| Formula | Case | Functional | Remark | Trap level Et(+1/-1) measured from EV of the WS2 monolayer [eV] |
|---|---|---|---|---|
| O dangling bond (backed by one Hf) near the interface of amorphous HfO2 on monolayer WS2 | in the amorphous HfO2, 2.0 Å away from interface 1 | TASK | one site in one model; the same calculation in HSE06 missed its lab check | 0.02 |